diamond cubic silicon, fluorine-germanium pair (F_i–Ge_Si), defect charge -1, point group C3v / RPBE at r²SCAN's lattice (remark: may depend on the cell's size and k-points) / d(F–Si) at the defect 1.980 Å
alpha-quartz silica in P3221, fluorine-fluorine pair (F_O–F_O), charge state 0, C1 symmetry / HSE06 at r²SCAN's lattice (remark: the structure may be metastable in r2SCAN) / shortest F–Si bond length at the defect 1.572 Å / 2nd shortest d(F–Si) at the defect 1.593 Å